Calculated properties

Within transition-state theory with Eckart tunneling on r²SCAN-D4//ωB97X-D3(BJ), the gas-phase protolysis MoH2Cp2 + HBr → MoHCp2Br + H2 (remark: the same calculation in ωB97M-V missed its lab check on rates) is found to have a log₁₀[k_∞(100 °C)/(cm³ molec⁻¹ s⁻¹)] of -23.8, a log₁₀[k_∞(200 °C)/(cm³ molec⁻¹ s⁻¹)] of -21.5, a log₁₀[k_∞(300 °C)/(cm³ molec⁻¹ s⁻¹)] of -19.9 and a log₁₀[k_∞(400 °C)/(cm³ molec⁻¹ s⁻¹)] of -18.8.
the gas-phase ligand-exchange reaction SnCl2 + Al(C2H5)3 → Sn(C2H5)Cl + Al(C2H5)2Cl was studied in transition-state theory with Eckart tunneling on r²SCAN-D4//ωB97X-D3(BJ) (remark: not checked against measurements; in ωB97M-V at 300 °C it's limited by collisions, so only an upper bound; overstated, as the saddle lies below the reactants), where its log₁₀[k_∞(100 °C)/(cm³ molec⁻¹ s⁻¹)] equals -9.6, its log₁₀[k_∞(200 °C)/(cm³ molec⁻¹ s⁻¹)] equals -9.6, its log₁₀[k_∞(300 °C)/(cm³ molec⁻¹ s⁻¹)] equals -10.1 and its log₁₀[k_∞(400 °C)/(cm³ molec⁻¹ s⁻¹)] equals -10.8.
Within transition-state theory with Eckart tunneling on PW6B95-D3(BJ)//ωB97X-D3(BJ), the gas-phase reaction Ti(NH2)Cl3 + NH3 → Ti(NH2)2Cl2 + HCl (remark: the same calculation in ωB97M-V missed its lab check on rates) is found to have a log₁₀[k_∞(100 °C)/(cm³ molec⁻¹ s⁻¹)] of -23.4, a log₁₀[k_∞(200 °C)/(cm³ molec⁻¹ s⁻¹)] of -21.4, a log₁₀[k_∞(300 °C)/(cm³ molec⁻¹ s⁻¹)] of -20.1 and a log₁₀[k_∞(400 °C)/(cm³ molec⁻¹ s⁻¹)] of -19.1.
Within transition-state theory with Eckart tunneling on CCSD(T)//ωB97X-D3(BJ), the gas-phase reaction MoO(OH)Cl3 + H2O → MoO(OH)2Cl2 + HCl (remark: the same calculation in ωB97M-V missed its lab check on rates; its basis overbinds saddles with such heavy atoms, so the barrier is probably too low) is found to have a log₁₀[k_∞(100 °C)/(cm³ molec⁻¹ s⁻¹)] of -15.0, a log₁₀[k_∞(200 °C)/(cm³ molec⁻¹ s⁻¹)] of -14.8, a log₁₀[k_∞(300 °C)/(cm³ molec⁻¹ s⁻¹)] of -14.7 and a log₁₀[k_∞(400 °C)/(cm³ molec⁻¹ s⁻¹)] of -14.5.